Simulation summary

KNa3Te2O6 (P-3) | GGA-PBEsol (remark: doubtful: the cell and its end members may not have kept one structure) | energy of mixing from K2TeO3 and Na2TeO3 in the P-3 structure: 17.93 meV/atom